DFT results

Q: What does GW (G₀W₀@r2SCAN) give for C substituting for N (CN) in trigonal PNO (P3_2) (16.7% C substitution)?
A: The calculated largest spacing between adjacent energy levels near the Fermi level is 3.428 eV and the calculated HOMO-LUMO gap is 2.558 eV.

Q: What does HSEsol give for Sc substituting for Y (ScY) in beta-YPS (C2/m) (16.7% Sc substitution)?
A: The calculated largest spacing between adjacent energy levels near the Fermi level is 6.617 eV and the calculated HOMO-LUMO gap is 6.617 eV.